First-principles data

## rhombohedral InAlPAs [R3m, rhombohedral]
GGA-PBEsol results
lowest optical phonon at the zone centre (negative if imaginary): 59.91 cm⁻¹

## hexagonal Au2AgInSn [P-6m2, hexagonal]
MACE-MPA-0 (machine-learned potential) results
lowest optical phonon at the zone centre (negative if imaginary): 28.23 cm⁻¹

## trigonal K3NaSe2O6 [P-3, trigonal]
SevenNet-0 (machine-learned potential) results
lowest optical phonon at the zone centre (negative if imaginary): 23.88 cm⁻¹

## trigonal YScInN3 [P3m1, trigonal], strained +1.5% in shear between [11-20] and [1-100]
GGA-PBE results
lowest optical phonon at the zone centre (negative if imaginary): 96.66 cm⁻¹
mean electronic relative permittivity: 9.357
long-wavelength refractive index (mean over directions): 3.059

## OsSb2 [Pnnm], -2% uniaxial strain along [100]
r²SCAN results
lowest optical phonon at the zone centre (negative if imaginary): 100.3 cm⁻¹

## tetragonal Y4Ga3AlN8 [P-4, tetragonal]
PET-MAD-S 1.6 (machine-learned potential) results
lowest optical phonon at the zone centre (negative if imaginary): 122.4 cm⁻¹

## YHF [F-43m]
LDA results
remark: doubtful
lowest optical phonon at the zone centre (negative if imaginary): 327.2 cm⁻¹

## monoclinic Fe2CoMn [P2/m, monoclinic]
PET-OMat-S (machine-learned potential) results
lowest optical phonon at the zone centre (negative if imaginary): 165.1 cm⁻¹

## orthorhombic ordered Sn0.5Ge0.25Si0.25 [Pmm2, orthorhombic], (001) biaxial strain, ε = +2%
GGA-PBE results
lowest optical phonon at the zone centre (negative if imaginary): 60.08 cm⁻¹

## Ge [Ia-3], at 2 GPa
GGA-PBEsol results
lowest optical phonon at the zone centre (negative if imaginary): 68.92 cm⁻¹

## NaLiCu2Se2 [P4mm], -3% uniaxial strain along [001]
GGA-PBEsol results
lowest optical phonon at the zone centre (negative if imaginary): 59.57 cm⁻¹

## trigonal GaAl2Sb3 [P3m1, trigonal]
r²SCAN results
lowest optical phonon at the zone centre (negative if imaginary): 46.29 cm⁻¹